Compound; System; Theory; Remark; Average interatomic distance in the bonds that stretch [angstrom]
α-cristobalite SiO2(101) with 4.9 single silanols per nm²; "band of the Hf-Cl stretch of Cl bonded to Hf (mixed with the torsion of OH bonded to Si; one mode per cell) at the reacting site after the step O-HfCl3* + O → O-HfOCl2* + Cl (earlier: HfCl4 binds at O-H and loses Cl as HCl), 1.6 nm² cell"; GGA-PBEsol; the product may have lower forms; 2.371